First-principles data

crystal	space group	case	method	result
La₂SrS₂F₄	I4/mmm, no. 139	-0.5% biaxial strain in the (001) plane	PBEsol	strain energy per atom 0.428 meV atom⁻¹; ⟨σ_∥⟩ (tension positive) -0.785 GPa
A15 niobium-germanium	Pm3̄n, no. 223	-1.5% uniaxial strain along [110]	SevenNet-l3i5 (machine-learned potential)	strain energy per atom 2.201 meV atom⁻¹; applied uniaxial stress (σ > 0 for tension) -2.716 GPa